{"compound": "AlSe (aluminum monoselenide)", "space_group": "P6_3/mmc", "method": "HSE06", "magnetization M [μ_B/atom]": 0.0}
{"compound": "SnP2O4F5", "space_group": "P4/nnc", "method": "r2SCAN+rVV10", "magnetization M [μ_B/atom]": 0.0}
{"compound": "HBO2 (metaboric acid)", "space_group": "Pna2_1", "method": "r2SCAN+rVV10", "magnetization M [μ_B/atom]": 0.0}
{"compound": "U3TmK3O12", "space_group": "R-3m", "method": "r²SCAN", "remark": "4f moments left out", "magnetization M [μ_B/atom]": 0.0}
{"compound": "RhHg3Se2F5", "space_group": "C2/m", "method": "r2SCAN+D4", "magnetization M [μ_B/atom]": 0.0}
{"compound": "Tc2ReTi", "space_group": "I4/mmm", "method": "r²SCAN", "magnetization M [μ_B/atom]": 0.0}
{"compound": "Nb3CsS6", "space_group": "P-31m", "method": "r²SCAN", "remark": "the magnetic order is undecided", "magnetization M [μ_B/atom]": 0.1}
{"compound": "BiCaNa", "space_group": "Pnma", "method": "r²SCAN", "magnetization M [μ_B/atom]": 0.0}
{"compound": "CsVI3", "space_group": "Pm-3m", "method": "r2SCAN+rVV10", "magnetization M [μ_B/atom]": 0.0}
{"compound": "Bi2SeCl", "space_group": "R-3m", "method": "r2SCAN+rVV10", "magnetization M [μ_B/atom]": 0.0}
{"compound": "KBF4 (potassium tetrafluoroborate)", "space_group": "F-43m", "method": "r2SCAN+rVV10", "magnetization M [μ_B/atom]": 0.0}
{"compound": "GaCu3Ca2", "space_group": "Cm", "method": "r²SCAN", "magnetization M [μ_B/atom]": 0.0}